DFT results

According to r²SCAN+rVV10, a surface Ir atom (bonded to 9 Ir, and to N of the adsorbate; 0.2 Å above the adsorbate-free surface's top heavy atom; one of 2 alike) beside intact adsorbed Ti(NMe2)4 on bare Ir(111) surface (at a coverage of 0.98/nm²) has a shortest Ir-Ir bond distance of 2.69 Å, a longest Ir-Ir bond distance of 2.84 Å and a bond length between surface Ir and adsorbate N of 2.15 Å.